{"formula": "the aqueous cleavage of the Si-N bond of SiF3-NHSiH3 (a cluster model of silicon nitride) by water (helped by H2PO4⁻)", "case": "3 further explicit waters, etchant at 1 mol/L, associative path", "xc": "r2SCAN-D4/SMD//B3LYP-D4", "remark": "this method missed its lab check", "relative Gibbs energy of adduct IM7 at 25 °C (separated reactants = 0) [kJ/mol]": -36.2, "Gibbs energy of the eighth transition state relative to the separated reactants (Si-N breaks, 25 °C) [kJ/mol]": -12.0, "Gibbs free energy of the product complex relative to the separated reactants at 25 °C [kJ/mol]": -49.6}